[optB88-vdW] Ag4ZnCdAl2Te8 (space group #5) (remark: doubtful: it includes the strain energy of another functional's geometry): formation energy referenced to the I-4 phases of Ag2ZnAlTe4 and Ag2CdAlTe4 = 1.139 meV per atom